DFT results

Al self-diffusion along the Σ5 (001) twist grain boundary in fcc Al | RPBE (remark: the same calculation in r2SCAN missed its lab check) | Evf of Al 0.44 eV | formation energy of the Al self-interstitial atom (SIA) 0.94 eV